Simulation summary

1. cubic KMgF3(100)/cubic Ge(100) heterostructure: r2SCAN+rVV10 with HSE06 band edges VBM of KMgF3 relative to Ge -5.59 eV, CBM of KMgF3 relative to Ge 3.53 eV
2. Fm-3m Au(100) on P21/c HfO2(11-1): r2SCAN+rVV10 (remark: this method failed a lab check: work of separation) ideal work of separation 0.849 J/m2
3. cubic ScS(100)/orthorhombic Ca2Si(001) contact: r2SCAN+rVV10 with HSE06 band edges (remark: this method failed a lab check: a barrier's change between two metals on one substrate) n-type Schottky barrier height 0.513 eV, p-type Schottky barrier height 0.163 eV
4. film of cubic LaMg2(111) on orthorhombic HfSi2(010), fit 2: r2SCAN+rVV10 ideal work of separation 2.86 J/m2, shortest film–substrate distance 2.68 Å, work function difference (LaMg2 minus HfSi2) -2.30 eV
5. film of cubic Al(100) on cubic YP(100): r2SCAN+rVV10 ideal work of separation 1.29 J/m2, shortest film–substrate distance 2.43 Å, work function difference (Al minus YP) 0.295 eV
6. NbC/SiGe(100) interface: r2SCAN interfacial energy γ 0.910 J/m2
7. cubic BaO(100)/tetragonal ZnSnP2(100) heterostructure: r2SCAN+rVV10 with HSE06 band edges VBM of BaO relative to ZnSnP2 -2.03 eV, CBM of BaO relative to ZnSnP2 -0.518 eV
8. GaSe(0001) [P-6m2]/trigonal BaMg2Bi2(0001) heterostructure: r2SCAN+rVV10 with HSE06 band edges VBM of GaSe relative to BaMg2Bi2 -1.96 eV, CBM of GaSe relative to BaMg2Bi2 -0.753 eV